Simulation summary

1. Mo2CoNi (No. 123), neutral Co_Mo defect, 32-site supercell, all Δμ = 0 relative to the elemental phases: r2SCAN+rVV10 (remark: doubtful: it includes the strain energy of another functional's geometry) E_form 0.40 eV
2. La2PdO2 (No. 139): DFT (r2SCAN) me* 0.57 m_0